{"compound": "gaseous SiFCl3", "system": "name: trichlorofluorosilane", "method": "r2SCAN-D4//ωB97X-D3(BJ)", "adiabatic IE [eV]": 11.36}
{"compound": "nonpolar orthorhombic Pbcn Hf0.5Zr0.5O2 co-doped with 12.5% Nb on the cation sublattice and 6.25% N on the anion sublattice", "system": "fully relaxed, single Hf14Zr14Nb4O60N4 SQS", "method": "r2SCAN+rVV10", "average AIM (Bader) charge of Nb [e]": 2.75, "average AIM (Bader) charge of Hf [e]": 2.73, "average AIM (Bader) charge of Zr [e]": 2.70, "average AIM (Bader) charge of O [e]": -1.35, "average AIM (Bader) charge of N [e]": -1.53}